Calculated properties

| formula | space group | system | functional | remark | result | measured |
|---|---|---|---|---|---|---|
| Fe2HfSi2 (010) | Pbcm | 6.9 Å film | GGA-PBEsol | doubtful | E_surf 2.65 J m-2 | - |
| CoAlF6 | R-3 | - | GGA-PBEsol | - | enthalpy of formation -2.60 eV/atom | - |
| WRu2Zn | Fm-3m | neutral W vacancy, 32-atom cell | PBEsol+DMFT | - | largest screened d-shell local moment in the paramagnetic phase 0.111 μB; largest instantaneous d-electron local moment 1.486 μB | - |
| Mn2Pd3 | I4/mmm | - | BLYP | not the ground state | DOS within ~0.2 eV of E_F 0.459 states/eV per atom; spin polarization around the Fermi energy -40.25 %; maximum spin magnetic moment on a single atom 3.881 μB | Mn2Pd3 (phase not stated): ordered moment = 4.3 μB (for Mn, neutron diffraction) |
| K2SCl6 | Fm-3m | Se substituting for Cl, 1 in 24 | GGA-PBEsol | - | energy of substitution 2.14 eV | - |
| Ti2PdCu2 | P4/nmm | - | r2SCAN meta-GGA | - | DOS within ~0.2 eV of E_F 0.454 states/eV per atom | - |
| Fe2P2O7 (010) | C2/m | 4.0 Å film | GGA-PBEsol | - | maximum spin magnetic moment on a single atom 3.336 μB | - |
| Y3Cu4Zn2 (110) | C2/m | 3.9 Å film | HSE06 hybrid DFT | - | calculated electronic band gap 0.00 eV | - |
| TiPt2S5Se | P3m1 | In_Pt center (site 2 of 2), 7.14% In | r2SCAN+D3(BJ) | - | lattice constant a 3.536 Å; c lattice constant 16.15 Å; average of the 6 shortest interatomic distances from the doping site 2.568 Å; relative change in mean atomic volume 0.070 % | - |
| Pt4Ni5 | I4/mmm | - | EAM (force field) | without LO-TO splitting | maximum zone-center phonon frequency (no LO-TO splitting) 250 cm^-1 | - |
| LaYCo2 (010) | Amm2 | 10.0 Å film | optB86b-vdW | - | WF 3.29 eV | - |
| Y3In3Se5S | Cm | - | GGA-PBEsol | - | polycrystalline longitudinal sound velocity 3.550 km s⁻¹; polycrystalline transverse sound velocity 1.946 km s⁻¹; Θ_D (elastic) 215.6 K | - |
| MgTl2SnS4 | I-42m | neutral Va_Sn center, 32-atom cell, from the pure elements | r2SCAN meta-GGA | doubtful: the cell's symmetry or starting geometry may have kept it from a lower structure | defect formation enthalpy ΔH_f 6.08 eV | - |
| NaBeP (101) | P4/nmm | 13.0 Å film | r2SCAN meta-GGA | - | IP 4.55 eV | - |
| KBaSb (110) | F-43m | 8.6 Å film | HISS | - | calculated minimum direct band gap 1.347 eV | - |
| CoI2O6 | P21 | - | GGA-PBEsol | - | enthalpy of formation -0.52 eV/atom | CoI2O6 (phase not stated): formation enthalpy = -520.2 kJ/mol, or -0.5991 eV/atom (298.15 K) |